First-principles data

Q: What does DFT (PBE) give for ordered In0.5Ga0.5N (110) [No. 122] (3.4 Å thick layer)?
A: The electron affinity is 4.12 eV.